{"formula": "single N-for-O substitution in a low-density model of amorphous InGaZnO4 at 5.53 g/cm³", "xc": "DD-PBE0", "remark": "a learned potential made the glass; not checked against measurements, and a related check on crystals missed; a single hole may be bound too weakly", "standard deviation over sites of the effective correlation energy U [eV]": 0.75}